Computed values

Sn7Ge7Si2 (P3m1), In substituting for Ge (site 3 of 7), 1 in 21 by r2SCAN+rVV10 → energy of substitution 0.49 eV
SnSi4C2Ge3 (Cm, monoclinic), Bi_Si (next to 2 C), 1 in 12 by optB88-vdW (remark: doubtful: it includes the strain energy of another functional's geometry) → energy of substitution 0.92 eV
La5Cu2Bi (I4/mcm, tetragonal), Ba_La (12-fold site), 1 in 20 by PET-OMAD-S (machine-learned potential) → energy of substitution 0.39 eV
Cd2Zn4SSe5 (Cm, monoclinic), Hg_Zn (site 4 of 4), 1 in 12 by DFT-PBEsol → energy of substitution 1.05 eV